Computed values

compound, system, functional, remark, desorption energy [eV]
otherwise clean (110)-oriented GaSb surface, "reaction Ga(CH3)2* → GaCH3* + CH3(g) (desorption of a radical) at a surface Sb atom, 1.58 nm² surface cell", rev-vdW-DF2//r2SCAN+rVV10, not checked against measurements; includes a rearrangement of the surface, 2.41
otherwise clean (110)-oriented GaP surface, "reaction CH3* → CH3(g) (desorption of a radical) at a surface Ga atom, with a bare neighbouring P atom, 1.25 nm² surface cell", HSE06-D3(BJ)//r2SCAN+rVV10, not checked against measurements, 1.33
otherwise clean (110)-oriented AlAs surface, "reaction In(CH3)2* → InCH3* + CH3(g) (desorption of a radical) at a surface As atom, 1.36 nm² surface cell", rev-vdW-DF2//r2SCAN+rVV10, not checked against measurements, 2.20
"N-adatom 2×2 surface of InN(0001), covered with H", "reaction H* → H(g) (desorption of a radical) at a surface N adatom, 1.30 nm² surface cell", RPBE//r2SCAN+rVV10, not checked against measurements, 4.56
otherwise clean InAs(001)-β2(2×4) surface, "reaction H* → H(g) (desorption of a radical) at a surface In atom at the trench's edge, with a bare neighbouring As atom, 2.96 nm² surface cell", rev-vdW-DF2//r2SCAN+rVV10, not checked against measurements, 1.58